Simulation summary

Au1 Cu8 (I4/mmm); WC; density of states N(E) averaged over approximately E_F ± 0.2 eV: 0.271 states/eV per atom
Au1 Fe4 Ta1 (F-43m); TM; density of states N(E) averaged over approximately E_F ± 0.2 eV: 0.700 states/eV per atom; spin polarization around the Fermi energy: -26.31 %; largest local magnetic moment (spin contribution): 1.766 Bohr magnetons
Ag4 Co1 Y5 (P4/mmm); DFT (PBEsol); density of states N(E) averaged over approximately E_F ± 0.2 eV: 0.777 states/eV per atom; spin polarization around the Fermi energy: -1.37 %; largest local magnetic moment (spin contribution): 0.910 Bohr magnetons
B1 C1 Sc6 (P2/m); WC; density of states N(E) averaged over approximately E_F ± 0.2 eV: 1.211 states/eV per atom
Al1 Co1 Cu1 Ru1 (P4mm), under +4.5% shear between [001] and [110]; DFT (PBEsol); density of states N(E) averaged over approximately E_F ± 0.2 eV: 1.172 states/eV per atom; mean magnitude of the group velocity on the Fermi surface: 2.570 10⁵ m/s; spin polarization around the Fermi energy: -38.91 %; largest local magnetic moment (spin contribution): 1.051 Bohr magnetons; total energy per atom referenced to zero strain: 11.59 meV atom⁻¹; stress in shear: 6.840 GPa
Ge1 Mo3 Nb3 Pb1 (R3); DFT (PBEsol); density of states N(E) averaged over approximately E_F ± 0.2 eV: 0.442 states/eV per atom; modulus of rigidity (Hill average): 99.83 GPa; isotropic Young's modulus in the Voigt–Reuss–Hill (VRH) scheme: 258.5 GPa; single-crystal elastic constant C11: 338.5 GPa; single-crystal elastic constant C12: 140.0 GPa; single-crystal elastic constant C13: 152.3 GPa
Gd1 Zn2 (Fd-3m); DFT (PBEsol) (remark: not the ground state); density of states N(E) averaged over approximately E_F ± 0.2 eV: 0.673 states/eV per atom; spin polarization around the Fermi energy: 23.61 %; largest local magnetic moment (spin contribution): 6.875 Bohr magnetons
Ga1 Ru2 U2 (P4/mbm); PBEsol+SOC; density of states N(E) averaged over approximately E_F ± 0.2 eV: 2.021 states/eV per atom
Ni1 Ti2 Zn5 (I4/mmm), biaxially strained by +1% in the (110) plane, cell otherwise fixed; r2SCAN+rVV10; density of states N(E) averaged over approximately E_F ± 0.2 eV: 0.658 states/eV per atom; total energy per atom referenced to zero strain: 2.285 meV atom⁻¹; half-trace of the in-plane stress tensor (compression negative): 2.619 GPa
Ba1 Pt1 Zn3 (Pm-3m); rev-vdW-DF2; density of states N(E) averaged over approximately E_F ± 0.2 eV: 0.506 states/eV per atom
Au2 In1 Sc3 (P4/mmm); OFR2; density of states N(E) averaged over approximately E_F ± 0.2 eV: 0.694 states/eV per atom
FePtGa2 (P4/mmm), on the lattice of FeNiGa2; DFT (LDA); density of states N(E) averaged over approximately E_F ± 0.2 eV: 0.403 states/eV per atom; mean magnitude of the group velocity on the Fermi surface: 3.486 10⁵ m/s; largest local magnetic moment (spin contribution): 0.000 Bohr magnetons